Computed values

Al2GaP2As (space group Imm2, No. 44)
functional: DFT (r2SCAN)
a-axis lattice constant: 3.914 Å
unit cell dimension b: 3.915 Å
unit cell dimension c: 16.59 Å

Ta2MnFe (space group P4/mmm, No. 123)
functional: DFT (r2SCAN)
a-axis lattice constant: 3.056 Å
unit cell dimension c: 6.080 Å

AuGeAs2 (space group I-42d, No. 122)
functional: DFT (r2SCAN)
a-axis lattice constant: 5.841 Å
unit cell dimension c: 11.13 Å

C54 TiSi2, Be atom occupying a Si lattice site (Be_Si), 1 of 24 replaced
functional: DFT (r2SCAN)
a-axis lattice constant: 4.772 Å
unit cell dimension b: 8.207 Å
unit cell dimension c: 8.532 Å
mean distance between the dopant and its 10 nearest neighbours: 2.623 Å
change in cell volume per atom: -0.253 %

Sn3Ge3Se4Te2 (space group Cm, No. 8)
functional: DFT (r2SCAN)
a-axis lattice constant: 18.45 Å
unit cell dimension b: 4.165 Å
unit cell dimension c: 8.756 Å
angle between the a and c axes of the conventional cell: 99.00 °

CuSn2 (space group Fm-3m, No. 225)
functional: DFT (PBEsol)
a-axis lattice constant: 6.396 Å

TaZrS4 (space group P2/m), P substituting for S (next to 2 Ta and 1 Zr), 1 in 16
functional: r2SCAN+D3(BJ)
a-axis lattice constant: 5.840 Å
unit cell dimension b: 3.506 Å
unit cell dimension c: 6.111 Å
mean distance between the dopant and its 3 nearest neighbours: 2.482 Å
change in cell volume per atom: 0.121 %

PdCu2In (space group P4/mmm, No. 123)
functional: DFT (r2SCAN)
a-axis lattice constant: 3.886 Å
unit cell dimension c: 3.856 Å

ZrAgZn2 (space group P4/mmm, No. 123)
functional: DFT (r2SCAN)
a-axis lattice constant: 3.128 Å
unit cell dimension c: 6.904 Å

Hf6GeAs2 (space group P31m, No. 157)
functional: DFT (r2SCAN)
a-axis lattice constant: 7.224 Å
unit cell dimension c: 3.815 Å

Nb3MnSe6 (space group P6_322, No. 182), Ti atom occupying a Nb lattice site (Ti_Nb) (site 2 of 2), 1 of 12 replaced
functional: DFT (PBEsol)
a-axis lattice constant: 5.982 Å
unit cell dimension c: 12.56 Å
mean distance between the dopant and its 6 nearest neighbours: 2.572 Å
change in cell volume per atom: -0.502 %

Hf3Zr3CN3 (space group Cm, No. 8), vanadium atom occupying a Hf lattice site (next to 3 N), 1 of 9 replaced
functional: DFT (r2SCAN)
a-axis lattice constant: 5.603 Å
unit cell dimension b: 3.235 Å
unit cell dimension c: 15.76 Å
mean distance between the dopant and its 3 nearest neighbours: 2.192 Å
change in cell volume per atom: -1.692 %